{"formula": "Ba2MgB2S6(100) slab", "sg": "C2/m, No. 12", "case": "d_slab = 5.0 Å", "xc": "rSCAN", "remark": "doubtful: it includes the strain energy of another functional's geometry", "E_surf [J/m^2]": 0.50}
{"formula": "V7Rh(100) slab", "sg": "I4/mmm, No. 139", "case": "d_slab = 4.2 Å", "xc": "GGA-PBEsol", "E_surf [J/m^2]": 2.89}
{"formula": "BiNbO4(110) slab", "sg": "Cmc21, No. 36", "case": "d_slab = 3.8 Å", "xc": "r2SCAN meta-GGA", "E_surf [J/m^2]": 0.42}
{"formula": "orthorhombic AgInSe2(010) slab", "case": "d_slab = 17.1 Å", "xc": "r2SCAN meta-GGA", "E_surf [J/m^2]": 0.32}
{"formula": "Sc5Si3(101) slab", "sg": "I4/mcm, No. 140", "case": "d_slab = 11.9 Å", "xc": "MACE-MPA-0 (machine-learned potential)", "E_surf [J/m^2]": 1.26}
{"formula": "AgZnInTe3(010) slab", "sg": "Cm, No. 8", "case": "d_slab = 4.5 Å", "xc": "vdW-DF3-opt1", "remark": "doubtful: it includes the strain energy of another functional's geometry", "E_surf [J/m^2]": 0.32}
{"formula": "InGa2Te4(101) slab", "sg": "I-42m, No. 121", "case": "d_slab = 10.9 Å", "xc": "r2SCAN meta-GGA", "E_surf [J/m^2]": 0.25}
{"formula": "KNaCd2Sb2(11-20) slab", "sg": "P-3m1, No. 164", "case": "d_slab = 9.6 Å", "xc": "HSE06 hybrid DFT", "E_surf [J/m^2]": 0.29}
{"formula": "Ta3W2Mo3(010) slab", "sg": "Immm, No. 71", "case": "d_slab = 11.2 Å", "xc": "GGA-PBEsol", "E_surf [J/m^2]": 3.18}
{"formula": "hexagonal close-packed Sn(0001) slab", "case": "d_slab = 5.3 Å", "xc": "GGA-PBEsol", "E_surf [J/m^2]": 0.34, "measured": "Sn (I41/amd): mean surface energy 0.68 J/m² (at the melting point)"}
{"formula": "TiGa2(001) slab", "sg": "I41/amd, No. 141", "case": "d_slab = 18.1 Å", "xc": "vdW-DF-cx", "remark": "doubtful: it includes the strain energy of another functional's geometry", "E_surf [J/m^2]": 1.56}
{"formula": "CrMn2Ni(110) slab", "sg": "P4/mmm, No. 123", "case": "d_slab = 8.2 Å", "xc": "r2SCAN meta-GGA", "remark": "doubtful: it includes the strain energy of another functional's geometry", "E_surf [J/m^2]": 1.71}
{"formula": "Cs2GeCl4Br2", "sg": "I4/mmm", "case": "(100) surface, 11.1 Å film", "xc": "SCAN+rVV10", "remark": "doubtful: it includes the strain energy of another functional's geometry", "E_surf [J/m^2]": 0.18}
{"formula": "Ag2HgSiSe4(100) slab", "sg": "I-42m, No. 121", "case": "d_slab = 14.6 Å", "xc": "HSE06 hybrid DFT", "E_surf [J/m^2]": 0.37}
{"formula": "NiCu4(110) slab", "sg": "I4/m, No. 87", "case": "d_slab = 11.9 Å", "xc": "DFT-LDA", "remark": "doubtful: it includes the strain energy of another functional's geometry", "E_surf [J/m^2]": 2.22}
{"formula": "LuFe4Ge2(100) slab", "sg": "P42/mnm, No. 136", "case": "d_slab = 10.5 Å", "xc": "GGA-PBEsol", "E_surf [J/m^2]": 2.15}
{"formula": "ZnIn2SnSb4(100) slab", "sg": "I-42m, No. 121", "case": "d_slab = 9.6 Å", "xc": "PET-MAD-S 1.6 (machine-learned potential)", "E_surf [J/m^2]": 0.74}
{"formula": "SrLaAsS(11-20) slab", "sg": "R3m, No. 160", "case": "d_slab = 6.5 Å", "xc": "GGA-PBEsol", "E_surf [J/m^2]": 1.06}
{"formula": "FrRbCu2Te2(010) slab", "sg": "Cm, No. 8", "case": "d_slab = 6.5 Å", "xc": "PET-MAD-S 1.6 (machine-learned potential)", "E_surf [J/m^2]": 0.31}
{"formula": "RhPt(10-11) slab", "sg": "R-3m, No. 166", "case": "d_slab = 4.7 Å", "xc": "WC", "remark": "doubtful: it includes the strain energy of another functional's geometry", "E_surf [J/m^2]": 2.49}
{"formula": "AgAuAl2O4(11-20) slab", "sg": "P-6m2, No. 187", "case": "d_slab = 7.2 Å", "xc": "SevenNet-l3i5 (machine-learned potential)", "E_surf [J/m^2]": 1.11}
{"formula": "YPdBC", "sg": "P4/nmm", "case": "(100) surface, 5.6 Å film", "xc": "r2SCAN meta-GGA", "E_surf [J/m^2]": 2.00}
{"formula": "WRu2Si(110) slab", "sg": "P4/mmm, No. 123", "case": "d_slab = 4.0 Å", "xc": "MACE-MPA-0 (machine-learned potential)", "E_surf [J/m^2]": 2.29}
{"formula": "MgZnS2(010) slab", "sg": "Pmc21, No. 26", "case": "d_slab = 13.5 Å", "xc": "HSE06 hybrid DFT", "E_surf [J/m^2]": 0.57}